First-principles data

[r2SCAN] TiV3Ga2 [C2/m]: energy of formation = -0.27 eV/atom
[r2SCAN] monoclinic Rb6Au2O [#14]: net spin moment (with spin-orbit coupling) = 0.48 μB per formula unit
[r2SCAN] rhombohedral Sr2Pd2Au15 [#166]: states at Fermi level with spin-orbit coupling = 0.30 per eV per atom
[r2SCAN] orthorhombic Sr6In5Al [#65]: plasma frequency = 5.24 eV, rms Fermi velocity = 8.24 ×10⁵ m/s, resistivity times mean free path = 15.4 ×10⁻¹⁶ Ω m², lowest plasma frequency = 4.86 eV, highest plasma frequency = 5.44 eV, resistivity times mean free path along best axis = 14.3 ×10⁻¹⁶ Ω m²
[r²SCAN+rVV10] triclinic C7H3Cl2NO4 [#2]: elastic constant (C24) = 7.9 GPa, elastic constant (C25) = 0.0 GPa, elastic constant (C26) = 5.0 GPa, elastic constant (C34) = 6.9 GPa, elastic constant (C35) = -9.9 GPa, elastic constant (C36) = -5.8 GPa
[r2SCAN] YScSe3 [Pnma]: electrons per atom (filled shells, Y 4d) = 1.7, electrons per atom (filled shells, Sc 3d) = 1.6, electrons per atom (filled shells, Se 4p) = 4.7, band centre from the valence band top (filled shells, Se 4p) = -2.36 eV
[r2SCAN] monoclinic CeWO5 [#15]: energy of formation = -2.85 eV/atom
[r2SCAN] rhombohedral K4CaCl6 [#167]: r2SCAN gap without the coupling = 5.95 eV
[r2SCAN] monoclinic Y2PdSn3 [#8]: states at the Fermi level = 0.59 per eV per atom
[r²SCAN shifted to the HSE06 gap] Ba3(SeO3)2Br2 [C2/c]: onset of direct absorption at 1 per μm = 5.65 eV, computed onset above band gap = 0.09 eV, onset of direct absorption at 10 per μm = 6.08 eV, direct absorption at 589 nm = 0.00 per μm, efficiency of an ideal solar cell 0.5 μm thick by direct absorption = 0.0 %
[r2SCAN] TmPtGe2 [Immm]: unscreened plasma energy of free electrons = 3.47 eV, least unscreened plasma energy over polarisations = 2.41 eV, lowest plasmon = 16.95 eV, sunlight absorbed by an opaque piece = 49 %, daylight through a 10 nm film = 24 %, width of hyperbolic range = 0.00 eV
[r2SCAN] orthorhombic Sc4GaO [#63]: energy of formation = -1.27 eV/atom
[r2SCAN] tetragonal ZrSnTe [#129]: wavelength (dip in reflectance) = 500 nm, reflectance (dip in reflectance) = 46 %
[r²SCAN shifted to the HSE06 gap] trigonal RbIrCdH6 [#149]: refractive index at long wavelengths = 1.91, electronic permittivity = 3.63, refractive index at 589 nm = 1.96, birefringence at long wavelengths = 0.141, birefringence at 589 nm = 0.165, Abbe number = 26
[r2SCAN] hexagonal SrSn2 [#186]: field gradient Vzz (Sr) = -0.04 ×10²¹ V/m²
[r2SCAN] hexagonal Ca2Mg6Ge3 [#189]: wavelength (dip in reflectance) = 660 nm, reflectance (dip in reflectance) = 46 %
[HSE06] triclinic C24H20N2O10Pb2 [#2]: computed least direct gap = 4.64 eV, computed band gap with spin-orbit coupling = 4.44 eV, computed least direct gap with spin-orbit coupling = 4.50 eV
[r²SCAN with spin–orbit coupling] tetragonal Rb4OI2 [#139]: valence spin splitting = 0.00 meV, valence spin splitting coefficient α = 0.00 eV Å, conduction spin splitting = 0.00 meV, conduction spin splitting coefficient α = 0.00 eV Å
[r²SCAN with spin–orbit coupling] monoclinic Rb2CeTe3 [#12]: valence spin splitting = 0.00 meV, valence spin splitting coefficient α = 0.00 eV Å, conduction spin splitting = 0.00 meV, conduction spin splitting coefficient α = 0.00 eV Å
[r2SCAN] hexagonal Sc3PtIn3Ge2 [#189]: electrons per atom (filled shells, In 5p) = 2.3, band centre from the Fermi level (filled shells, In 5p) = -4.24 eV, electrons per atom (filled shells, Ge 4s) = 1.3, band centre from the Fermi level (filled shells, Ge 4s) = -9.43 eV, electrons per atom (filled shells, Ge 4p) = 3.2, band centre from the Fermi level (filled shells, Ge 4p) = -3.50 eV
[r2SCAN] orthorhombic La2Au3Sb [#25]: nearest neighbours (Au–Au) = 2.71 Å, nearest neighbours (Au–Sb) = 2.73 Å, nearest neighbours (La–Au) = 3.31 Å
[r²SCAN+rVV10] triclinic RbSbH2Br8 [#2]: electron mass (along [1−10]) = 1.4 m_e, electron mass (at 10° from [110]) = 4.9 m_e, electron mass (at 7° from c) = 28 m_e
[r2SCAN] orthorhombic Ti6MoIr5 [#65]: permittivity at 633 nm (ε1) = 15, permittivity at 633 nm (ε2) = 33
[r²SCAN with spin–orbit coupling] tetragonal SrNi2S3 [#92]: valence spin splitting = 0.00 meV, conduction spin splitting = 1 meV
[r²SCAN+rVV10] orthorhombic Fr2TiS3 [#63]: field gradient Vzz (Fr) = -13.4 ×10²¹ V/m², field gradient's asymmetry (Fr) = 0.58, field gradient Vzz (Ti) = 1.29 ×10²¹ V/m², field gradient's asymmetry (Ti) = 0.94, quadrupole coupling size (Ti) = 7.71 MHz, highest NQR line (Ti) = 1.50 MHz
[r²SCAN shifted to the HSE06 gap] monoclinic Na2AuNpO6 [#12]: computed onset above band gap = 0.25 eV, onset of direct absorption at 10 per μm = 3.33 eV, direct absorption at 589 nm = 0.00 per μm, efficiency of an ideal solar cell 0.5 μm thick by direct absorption = 15.0 %
[r2SCAN] orthorhombic YRh2Sn4 [#62]: states at the Fermi level per eV per atom of its element (Y 4d) = 0.37, states at the Fermi level per eV per atom of its element (Rh 4d) = 0.27, states at the Fermi level per eV per atom of its element (Sn 5s) = 0.052, states at the Fermi level per eV per atom of its element (Sn 5p) = 0.17
[r2SCAN] cubic CrMn2Co [#225]: states at the Fermi level per eV per atom of its element (Cr 3d) = 0.35, states at the Fermi level per eV per atom of its element (Mn 3d) = 0.17, states at the Fermi level per eV per atom of its element (Co 3d) = 0.17
[r2SCAN] rhombohedral Nb2Co3Ga2 [#160]: magnetisation = 0.11 T, spin polarisation at Fermi level = 5 %
[r2SCAN] tetragonal VNiAl2 [#123]: wavelength (dip in reflectance) = 420 nm, reflectance (dip in reflectance) = 50 %
[r2SCAN] orthorhombic Nb3VMo4 [#47]: shear modulus = 74.6 GPa, Young's modulus = 202 GPa, Poisson ratio = 0.35, density = 9.20 g/cm³, hydrostatic bulk modulus = 227 GPa, universal anisotropy index = 0.82
[r²SCAN+rVV10] orthorhombic CrSnTe4 [#74]: nearest neighbours (Cr–Te) = 2.72 Å, nearest neighbours (Sn–Te) = 2.91 Å